DFT results

- step in which adsorbed CHCHCHCH(CH)O and adsorbed O react to give adsorbed CHCHCHCH(C)O and adsorbed OH on Mo(111): harmonic transition-state theory on r2SCAN+rVV10//rev-vdW-DF2 (remark: the same calculation in rev-vdW-DF2 missed its lab check on barriers) common logarithm of the rate constant of the forward reaction in s⁻¹ per site, at 200 °C and unit coverages 2.3, common logarithm of the rate constant of the forward reaction in s⁻¹ per site, at 300 °C and unit coverages 4.2, common logarithm of the rate constant of the forward reaction in s⁻¹ per site, at 400 °C and unit coverages 5.6, 300 °C reverse rate constant per site at unit coverages, log10(k/s⁻¹) 3.5
- clean (100) surface of TiN, reaction [C5H4N]* + Ru(dmbd)(CO)3 → [C5H4N]Ru(dmbd)(CO)2* + CO (Ru(dmbd)(CO)3 = tricarbonyl(2,3-dimethylbutadiene)ruthenium) at a full inhibitor layer of pyridine (bound by pyridine → C5H4N* + ½ H2; 4.5 per nm²), 1.78 nm² of surface per supercell: optB88-vdW//r2SCAN+rVV10 (remark: not checked against measurements; a structure isn't fully relaxed; from a constrained structure, not a true saddle; its electronic state is in doubt) activation barrier from the adsorbed state 6.27 eV
- electron-impact fragmentation of SnH₂(AsH₃) gas into the anion SnH₂⁻ and the cation AsH₃⁺: CCSD(T)//ωB97X-D3(BJ) (remark: not checked against measurements) thermodynamic energy threshold E_thr at 0 K 8.99 eV
- gas-phase dissociation RhCp(CO)(N2)⁺ → Rh(CO)(N2)⁺ + Cp: ωB97M-V//ωB97X-D3(BJ) (remark: not checked against measurements) dissociation energy (T = 0 K) 3.71 eV
- antipolar orthorhombic (Pbca) ZrO2 with Nd on 12.5% of the cation sites and compensating vacancies on 3.12% of the O sites, stress-free, one quasi-random Zr28Nd4O62 cell: HSE06 on r2SCAN+rVV10 geometries (remark: not checked against measurements; 4f levels left out) calculated bandgap (counting any defect levels) 5.21 eV
- polar orthorhombic (Pca21) HfO2 with Ce on 6.25% of the cation sites, clamped to the polar phase's (001) plane at 0% biaxial strain, in its own lowest orientation, one quasi-random Hf30Ce2O64 cell: DFT (LDA) (remark: not checked against measurements) energy relative to the polar orthorhombic Pca2_1 film 0.0 meV per formula unit
- amorphous In-Ga oxide (In:Ga = 2:1), In atom (bonded to 5 O; to 6 O without the defect; 3.30 Å from the defect) at interstitial H (charge +1; as a hydroxyl; nearest metals Ga at 2.3 Å, Ga at 2.5 Å, In at 2.7 Å, In at 3.1 Å and In at 3.3 Å): HSE06 on r2SCAN geometries (remark: such values missed their lab check, which had only other elements; a learned potential made the glass; includes a lasting rearrangement of the glass) quadrupole coupling constant C_Q of ¹¹⁵In 239 MHz
- Ni₅P₄ (P6₃mc, hexagonal): optB88-vdW//rev-vdW-DF2 (remark: not checked against measurements) harmonic Gibbs free energy of formation at 200 °C from solid Ni and black phosphorus -0.439 eV atom⁻¹, harmonic Gibbs free energy of formation at 300 °C from solid Ni and black phosphorus -0.438 eV atom⁻¹, harmonic Gibbs free energy of formation at 400 °C from solid Ni and black phosphorus -0.437 eV atom⁻¹
- transition state of the gas-phase reaction HfCp2Cl2 + C6H5OH → Hf(OC6H5)Cp2Cl + HCl, singlet path; second reactant: a molecular model of a phenolic hydroxyl; surface modeled: an oxidised carbon mask, or a resist: ωB97X-D3(BJ) bond-forming H···Cl distance 1.72 Å, MBO(H···Cl) for the bond being formed 0.36
- single adatom of Cu on the Ta(110) substrate capped with one pseudomorphic Mo layer: transition-state theory on PBEsol with r2SCAN+rVV10's prefactor (remark: not checked against measurements; the added element's arrangement is assumed) rate constant k_hop(25 °C) per path, easiest direction 9.8e+06 s⁻¹, rate constant k_hop(100 °C) per path, easiest direction 1.1e+08 s⁻¹, rate constant k_hop(250 °C) per path, easiest direction 1.7e+09 s⁻¹, rate constant k_hop(400 °C) per path, easiest direction 7.8e+09 s⁻¹
- amorphous Al₂O₃ with 7.2 OH/nm², reaction O-H* + MoCl5 → O-MoCl4* + HCl at a full inhibitor layer of 1,2,4-triazole (bound by triazole + OH* → C2H2N3* + H2O; 2.7 per nm²), 1.11 nm² supercell, gas pressure 10 Pa: transition-state theory on HSE06-D3(BJ)//r2SCAN+rVV10 (remark: not checked against measurements; one patch of a glass that a learned potential made; the slab has a lower form; with estimated vibrations) log10(r_net / s⁻¹) per site at 250 °C, competing reactions neglected 1.2, log10(r_net / s⁻¹) per site at 400 °C, competing reactions neglected 3.1, log10(r_net / s⁻¹) per site at 550 °C, competing reactions neglected 2.5
- amorphous Si3N4 with 4.3 NH2 and 4.3 NH per nm², reaction N-H* + HfCp2Me2 → N-Hf(C5H5)2Me* + CH4 (HfCp2Me2 = bis(cyclopentadienyl)dimethylhafnium), 1.16 nm² cell, gas at 10 Pa: transition-state theory on HSE06-D3(BJ)//r2SCAN+rVV10 (remark: r2SCAN+rVV10 missed its lab check on sticking probabilities; its edge-sharing tetrahedra may be unusually reactive; one patch of a glass that a learned potential made; the slab has a lower form) log10(r_net / s⁻¹) per site at 150 °C, competing reactions neglected -2.5, log10(r_net / s⁻¹) per site at 250 °C, competing reactions neglected -2.6, log10(r_net / s⁻¹) per site at 350 °C, competing reactions neglected -2.7, log10(r_net / s⁻¹) per site at 450 °C, competing reactions neglected -2.7
- SiO₂ (amorphous, dried, strained and exposed Si, free OH: 1.4/nm²), surface Si atom (bonded to 4 O, and to O of the adsorbate; 1.5 Å below the adsorbate-free surface's top heavy atom) beside intact adsorbed benzaldehyde, surface concentration Γ = 0.69 nm⁻²: r2SCAN+rVV10 (remark: one small patch, and a learned potential made the glass; the surface is metastable, as it has a lower form; at best metastable, as a reacted form is lower) Si-O bond length (min) 1.70 Å, longest Si–O bond length 1.73 Å, silicon–oxygen bond distance to the adsorbate 1.83 Å
- an isolated pair of neutral Ar and Ta atoms, lowest electronic state found, the interaction energy over the bare nuclei's repulsion: scalar-relativistic r2SCAN (remark: not checked against measurements) screening function χ at an internuclear separation of 0.7 Å 0.0213, screening function χ at an internuclear separation of 0.8 Å 0.0149, screening function χ at an internuclear separation of 0.9 Å 0.0104
- beta-Ga₂O₃, Pdᵢ diffusion, path: the lowest for long-range travel along one line, charge +2: DFT (r2SCAN) (remark: a rival form or path lies close; not checked against measurements) minimum eigenvalue of ΔP_ij = P_ij(saddle) − ⟨P_ij(ground state)⟩, averaged over orientations, P being the elastic dipole tensor (positive for expansion) -5.1 eV, middle eigenvalue of ΔP = P_saddle − ⟨P_ground state⟩, with ⟨ ⟩ the average over orientations (positive for lattice expansion) 2.2 eV, largest eigenvalue of ΔP_ij = P_ij(saddle) − ⟨P_ij(ground state)⟩ averaged over orientations (positive for lattice expansion) 10.5 eV
- wurtzite ZnO (P63mc), Li on Zn's site next to interstitial H, charge 0, C3v symmetry, local vibrational mode: the highest of 5, mainly a stretch of O-H: DFT (r2SCAN) KE(defect H)/KE(mode) 0.94, normalized kinetic energy distribution (KED) weight in the mode for a neighboring O atom 0.97 Å away from the defect's H 0.06, vibration angle of the defect's H atom with respect to the c-axis 0 °
- gas-phase ligand exchange SiH3N(CH3)2 + SiH3N(CH3)2 → SiH2(N(CH3)2)2 + SiH4: CCSD(T)//ωB97X-D3(BJ) (remark: not checked against measurements) heat of reaction ΔH at 298 K -26.4 kJ mol⁻¹
- 2H-MoSe2 (P63/mmc), interstitial Na, with the pure elements as reservoirs: rev-vdW-DF2 with HSE06 band edges (remark: a lower state may be missing; not checked against measurements) formation energy ΔE_f with the Fermi level at the center of the bandgap 0.01 eV, favored charge state for the Fermi level at the gap center 1 e
- vacant O site near the interface of the Hf₀.₅Zr₀.₅O₂/SiO₂ stack on the (001) face of Si, 2.8 Å into the amorphous Hf0.5Zr0.5O2 from interface 3, the second interface of SiO2 with Hf0.5Zr0.5O2, at a site bonded to 1 Hf + 3 Zr, Fermi level at the VBM of Si, against O2 molecules: DFT (r2SCAN) (remark: one site in one model; the defect moves or rebonds away from this site; a lower structure may be missing; not checked against measurements) formation energy of the +2 charge state 5.47 eV
- beryllium-doped HfO₂, monoclinic P21/c polymorph, 3.12% cation-site substitution, 1.56% of O sites vacant as compensation, film constrained in plane to the (111) net of the polar phase, biaxially strained by +2%, own lowest-energy orientation, alloy modeled by one Hf₃₁BeO₆₃ SQS: r2SCAN+rVV10 mass density 10.259 g/cm^3, effective polar-mode frequency 336 cm^-1
- gaseous GeOF, name: fluorooxogermanium: ωB97M-V//ωB97X-D3(BJ) O 2p component of the MO hosting the attached electron after geometry relaxation of the anion 62 %, Ge 4s component of the MO hosting the attached electron after geometry relaxation of the anion 16 %, Ge 4p component of the MO hosting the attached electron after geometry relaxation of the anion 10 %, F 2p component of the MO hosting the attached electron after geometry relaxation of the anion 7 %, weight of the relaxed anion's excess-electron orbital outside the span of the occupied free-atom shells 5 %, rms radius of the added electron's orbital at the anion equilibrium geometry 1.7 Å
- amorphous In2O3, O atom (neighbours In at 2.08 Å (which has 5 O), In at 2.15 Å (5 O), In at 2.22 Å (5 O)), defect-free, quenched sample 3, 1 eV broadening, energy scale calibrated to ZnO's measured peak: r2SCAN with a full core hole (remark: such values missed their lab check; a learned potential made the glass) photon energy at which the O K-edge absorption cross section first reaches 0.25 Mb 531.05 eV, centroid energy of the O K-edge absorption spectrum between 528 and 548 eV 538.06 eV, O K-edge NEXAFS peak position (1st of 4) 532.9 eV, O K-edge absorption peak energy (2nd of 4 peaks) 536.8 eV, energy of the 3rd of 4 peaks in the O K-edge XAS spectrum 542.8 eV, location of the 4th of 4 maxima in the O K-edge absorption cross-section 545.4 eV
- MgO (Fm-3m), interstitial F, charge -1: hybrid DFT (HSE06) F-Mg bond length (4 nearest Mg atoms) 1.87 Å, harmonic fluorine–magnesium stretch constant for the 4 closest magnesium atoms 9.0 eV/Å², F-O bond length (4 nearest O atoms) 2.16 Å, harmonic fluorine–oxygen stretch constant for the 4 closest oxygen atoms 10.8 eV/Å²
- P substituting for Al at the Σ3 (112)[1-10] symmetric tilt grain boundary in L12 Al3Sc, number of solute atoms per unit GB area = 0.61 nm⁻²: DFT (r2SCAN) (remark: not checked against measurements) segregation energy at the most favourable site relative to the corresponding bulk Al₃Sc site, negative if bound -1.22 eV